First-principles data

hydrogen-terminated Si(001)-2×1 surface with SB steps in the non-rebonded configuration, reaction SiCl4(g) + H* → SiCl3* + HCl(g) (exchange with a surface group; the two bonds swap partners) at a surface Si atom at a step's edge, periodic surface cell, 4.73 nm²; transition-state theory on HSE06-D3(BJ)//r²SCAN+rVV10 (remark: not checked against measurements); log10 r (r in s⁻¹ per free site), from the gas phase at 1 Torr and 400 °C -13.5; log10 r (r in s⁻¹ per free site), from the gas phase at 1 Torr and 600 °C -9.8; log10 r (r in s⁻¹ per free site), from the gas phase at 1 Torr and 800 °C -7.5; log10 r (r in s⁻¹ per free site), from the gas phase at 1 Torr and 1000 °C -5.8; log k (base 10, s⁻¹) referenced to the adsorbed state, T = 400 °C -5.6; log k (base 10, s⁻¹) referenced to the adsorbed state, T = 600 °C -1.4
cobalt in P63/mmc, free-standing (0001) nanofilm (thickness 1.19 nm), [1-100] transport, 6 ML slab, 300 K; PBEsol (remark: not checked against measurements; a lower magnetic state may have been missed); width-normalized ballistic conductance 18.1 G₀/nm; G_ballistic/A 1.18 ×10¹⁵ S/m²; ballistic conductance per unit area relative to bulk 1.08; electrical conductivity normalized to the bulk value for the same constant relaxation time 1.17; majority-spin fraction of the ballistic conductance 41 %
amorphous HfO2 with 6.7 OH per nm², reaction O-H* + SiMe(NMe2)3 → O-SiMe(NMe2)2* + HNMe2 (SiMe(NMe2)3 = tris(dimethylamino)(methyl)silane), 1.19 nm² cell, gas at 10 Pa; transition-state theory on HSE06-D3(BJ)//r²SCAN+rVV10 (remark: not checked against measurements; one patch of a glass that a learned potential made); −kB d ln k_des/d(1/T) of the gaseous product at 250 °C 0.50 eV; log10 of the rate coefficient for desorption of the gaseous product in s⁻¹ at 250 °C 11.1
HBr adsorbed on bare Ta(110), coverage 0.81 per nm², intact; RPBE (remark: the same calculation in r2SCAN+rVV10 missed its lab check; at best metastable, as a reacted form is lower in r2SCAN+rVV10); ΔE_ads (negative means binding) 0.01 eV